First-principles data

crystal & space group & case & method & remark & specific surface energy [J/m^2] \\
\hline
orthorhombic PtIr5Sc6 & Cmmm & (010)-oriented surface, 19.9 Å thick film & PET-OMAD-S (machine-learned potential) & - & 1.9 \\
trigonal TaTiC2 & P-3m1 & (10-10)-oriented surface, 6.3 Å thick film & SevenNet-l3i5 (machine-learned potential) & - & 3.5 \\
beta-Be3N2 & - & (10-10)-oriented surface, 9.8 Å thick film & N12-SX & doubtful: it includes the strain energy of another functional's geometry & 1.9 \\
tetragonal ordered Zr0.25Ti0.75N & I4/mmm & (100)-oriented surface, 4.3 Å thick film & PBEsol & - & 1.5 \\
CsNa2H3 & Immm & (010) surface, 9.5 Å film & PBEsol & - & 0.2 \\
orthorhombic Au2PdTi & Pmmn & (001)-oriented surface, 9.9 Å thick film & TM & doubtful: it includes the strain energy of another functional's geometry & 1.7 \\
orthorhombic WUC2 & Pnma & (001)-oriented surface, 5.5 Å thick film & MACE-MPA-0 (machine-learned potential) & - & 2.9 \\
CsCl-type UAs & - & (110)-oriented surface, 7.3 Å thick film & HSE06 & doubtful: it includes the strain energy of another functional's geometry & 0.7 \\
cubic ZnCoIrZr & F-43m & (110)-oriented surface, 8.7 Å thick film & MS-PBEl & doubtful: it includes the strain energy of another functional's geometry & 2.1 \\
RuIrCo3 & Imm2 & (010) surface, 7.1 Å film & PBEsol & - & 3.1 \\
monoclinic NiCuO2 & C2/m & (100)-oriented surface, 4.8 Å thick film & r2SCAN & doubtful & 0.7 \\
trigonal TlNO2 & P3_121 & (10-10)-oriented surface, 15.9 Å thick film & LDA & doubtful: it includes the strain energy of another functional's geometry & 0.2 \\
tetragonal AgRuSrP & P4/nmm & (100)-oriented surface, 6.0 Å thick film & r2SCAN & - & 1.2 \\
monoclinic IrCuS2 & P2_1/m & (100)-oriented surface, 11.8 Å thick film & PET-OMat-S (machine-learned potential) & - & 0.6 \\
trigonal ZrLi2F6 & P-31m & (10-11)-oriented surface, 9.5 Å thick film & HSE06 & - & 0.3 \\
Mg4IrPdIn2 & P-6m2 & (11-20) surface, 6.9 Å film & HSE06 & doubtful: it includes the strain energy of another functional's geometry & 1.0 \\